According to PET-MAD-S 1.6 (machine-learned potential), cinnabar-type mercury(II) telluride (biaxial ε_∥ = +1.5%, (0001) plane) has an energy relative to the unstrained cell of 0.772 meV/atom and a mean in-plane stress, positive in tension of 0.257 GPa.